Computed values

Q: What does r2SCAN on r2SCAN+rVV10 geometries give for a C atom (bonded to O and W, and to 2 Si and Ti of the surface; one of 2 alike) of intact adsorbed W(CO)6 on clean C54-TiSi2(001) slab (coverage 0.64 per nm²) (remark: the thin slab distorts; the surface is metastable, as it has a lower form; at best metastable, as a reacted form is lower)?
A: The C Bader charge (ground state) is -1.09 e, the QTAIM charge of C in the presence of the core hole, including the hole's charge is -1.30 e, the increase in the adsorbate's Bader electron population with the core hole (an overestimate of the charge transfer) is 0.83 and the spread of initial-state C 1s binding-energy shifts over like sites (maximum minus minimum) is 0.21 eV.

Task: estimate the transition-state theory with Eckart tunneling on PBE0-D3(BJ)//ωB97X-D3(BJ) result for the formation of RhH2(OH)(CO)3 from RhH(CO)3 and H2O by gas-phase oxidative addition (remark: the same calculation in ωB97M-V missed its lab check on rates; may be far slower at low pressure).
Answer: log10 of the high-pressure-limit rate constant (cm³ molecule⁻¹ s⁻¹) at 100 °C -35.7, log10 of the high-pressure-limit rate constant (cm³ molecule⁻¹ s⁻¹) at 200 °C -31.0, log10 of the high-pressure-limit rate constant (cm³ molecule⁻¹ s⁻¹) at 300 °C -27.8 and log10 of the high-pressure-limit rate constant (cm³ molecule⁻¹ s⁻¹) at 400 °C -25.6

Task: estimate the DFT (PBEsol) result for polar orthorhombic (Pca21) HfO2 with Y on 6.25% of the cation sites and compensating vacancies on 1.56% of the O sites ((001) film at +1% biaxial strain, one quasi-random Hf30Y2O63 cell) (remark: not checked against measurements).
Answer: mean strain-clamped static permittivity, electronic plus ionic 23.4, εzz^S (static, z along the film normal) 23.8, average high-frequency dielectric constant ε∞ 5.06, static dielectric constant along the long a axis at fixed strain 20.6, static relative permittivity εr along the b axis at constant strain 25.7 and low-frequency dielectric constant along [001], the polar axis, at constant strain 23.8

Q: What does RPBE on rescaled r2SCAN geometries give for H trapped at a vacancy of Ti in titanium carbide [#225] (remark: not checked against measurements; the lone vacancy reconstructs, with host C displaced off the lattice sites)?
A: The log₁₀(N_vac/N_host) for a trapped H fraction of 0.5 at T = 100 °C is -23.7, the log₁₀(N_vac/N_host) for a trapped H fraction of 0.5 at T = 400 °C is -13.1 and the log₁₀(N_vac/N_host) for a trapped H fraction of 0.5 at T = 800 °C is -8.3.